compound, space group, theory, magnetic moment [Bohr magnetons per atom]
Sc2MnNbO7, Cm, HLE17, 0.36